First-principles data

CH3C(CH)CH3/Ni(111) | rev-vdW-DF2 | minimum adsorbate–surface C–Ni distance 1.90 Å | minimum adsorbate–surface H–Ni distance 1.72 Å | adsorbate C–H bond length 1.17 Å | longest intra-adsorbate C-C bond length 1.51 Å
CN adsorbed on Al/Ni-terminated NiAl(110) precovered with 10.7 O per nm², 0.94 nm² cell | rev-vdW-DF2 (remark: the surface itself rearranges) | minimum adsorbate–surface C–Ni distance 1.90 Å | minimum adsorbate–surface C–Al distance 2.12 Å | minimum adsorbate–surface N–Al distance 1.90 Å | adsorbate C–N bond length 1.23 Å